compound  case  method  remark  vertical level above valence band of β-Ga2O3 (charge +1 to 0) [eV]  Franck-Condon shift in the final state of the +1 → 0 charge transition [eV]  vertical level above valence band of β-Ga2O3 (charge 0 to +1) [eV]  Franck-Condon shift in the final state of the 0 → +1 charge transition [eV]  mass-weighted displacement ΔQ between charge states +1 and 0 [amu^½ Å]
oxygen vacancy near the a-Al$_{2}$O$_{3}$/β-Ga$_{2}$O$_{3}$(-201) interface  3-coordinated site (all Al) in amorphous Al$_{2}$O$_{3}$, 2.6 Å away from interface 2  HSE06  one site in one model; a metastable level; this method missed its lab check; includes rebonding  4.93  1.49  1.72  1.73  7.5